Simulation summary

SrRuPdAs$_{2}$ (I$\bar{4}$m2)
functional: GGA-PBEsol
total magnetic moment per atom: 0.00 μ_B/atom